Task: estimate the HSEsol result for PbCd3Se2Te2 (010) [No. 38] (10.1 Å film).
Answer: IP 5.59 eV

Q: What does DFT (PBEsol) give for SnSi3C2Ge2 (11-20) [No. 156] (9.0 Å film)?
A: The IP is 4.73 eV.